{"compound": "PbCl2-type ThS2", "space_group": "Pnma", "method": "rSCAN", "remark": "doubtful: it includes the strain energy of another functional's geometry", "formation energy [eV per atom]": -2.30, "experimental value": "formation enthalpy = -626.3 kJ/mol (298 K)"}